{"compound": "Ta(100) [Im-3m] on top of Cu2ZnGeS4(001) [I-42m]", "method": "r²SCAN+rVV10 with HSE06 band edges", "remark": "this method failed a lab check: a barrier's change between two metals on one substrate", "ΦBn [eV]": 1.08, "ΦBp [eV]": 0.58}
{"compound": "largely disordered IrSc on amorphous ZrO2 with 4.5 O/nm² between them", "method": "r2SCAN", "remark": "a learned potential made the glass", "vacuum work function of the separated metal slab [eV]": 3.672}